DFT (PBEsol) run on Mg2LuTaO6 (R3) finished: average electron effective mass = 1.96 m₀
HSE06+D3 run on C6H12N2PdS4 (P-1), under 3 GPa finished: maximum first-shell bond length around palladium = 2.323 Å, volumetric strain = -15.21 %
hybrid DFT (HSE06) run on CaTaNO2 (Imma) finished: heat of formation = -2.44 eV per atom
DFT (r2SCAN) run on Pd5Si2 (C2/c) finished: a-axis lattice constant = 12.92 Å, lattice parameter b = 5.851 Å, unit-cell edge length c = 5.516 Å, D_calc = 9.460 g/cm³, average nearest-neighbor distance = 2.370 Å, β (conventional cell) = 97.75 degrees
SCAN+rVV10 run on Fe4CoSn2 (R-3m), under 12 GPa finished: magnetic moment per atom = 1.60 Bohr magnetons per atom
PBEsol+DMFT run on Na2NbBr4I2 (I4/mmm) finished: maximum dynamically screened moment of a d shell in the paramagnetic state = 0.933 μ_B, largest instantaneous d-shell magnetic moment = 1.700 μ_B
DFT (PBEsol) run on CaGa2Po4 (I422) finished: mean density of states in a window of roughly ±0.2 eV centred on EF = 0.059 states/eV per atom
MACE-MPA-0 (machine-learned potential) run on PtNi4 (I4/m), +0.8% biaxial strain in the (001) plane finished: E(ε) − E(0) = 1.103 meV atom⁻¹, average in-plane normal stress (+ tensile, − compressive) = 1.800 GPa
SG4 run on Ba2InGaO5 (Cm), -0.5% biaxial strain parallel to (001) finished: V/N = 15.8 Å³/atom
BEEF-vdW run on TiPtS2Se2 (P-3m1), -0.75% biaxial strain parallel to (11-20) finished: E(ε) − E(0) = 0.528 meV atom⁻¹, average in-plane normal stress (+ tensile, − compressive) = -0.403 GPa
DFT (r2SCAN) run on RbKNaAs (P63mc) finished: lowest optical phonon frequency at Γ (imaginary shown as negative) = 47.42 cm-1
DFT (r2SCAN) run on Hf2In2C (R-3m), -1.5% biaxial strain in the (0001) plane finished: a-axis lattice constant = 3.280 Å, unit-cell edge length c = 30.54 Å, D_calc = 10.48 g/cm³, average nearest-neighbor distance = 2.473 Å, shortest In–neighbor distance in the first coordination shell = 2.802 Å, maximum first-shell bond length around indium = 3.280 Å
MVS run on KLiTlSb (R3m) finished: calculated minimum vertical band gap = 1.489 eV
ωB97X run on IrAuS4 (P2/m), +1.5% biaxial strain parallel to (001) finished: calculated bandgap = 5.59 eV
DFT (PBEsol) run on Ba3ZrTi2O9 (Pmm2) finished: average electron effective mass = 0.71 m₀
hybrid DFT (HSE06) run on CsAuC2 (P42/mmc) finished: average electron effective mass = 0.39 m₀